## elpasolite ScNaCs2Br6 (Fm-3m), element: Na, temperature: 800, vacancies: 4
PET-MAD, by classical dynamics results
remark: an upper limit
log₁₀ of the sodium self-diffusion coefficient (or its upper limit) from molecular dynamics with a universal machine-learning potential at 800 K with 4% of Na sites vacant: -7.74 cm²/s
log₁₀ of the MD-simulated 800 K Na ionic conductivity σ (Na vacancy fraction 4%, universal MLIP, may be an upper limit): -3.97 S/cm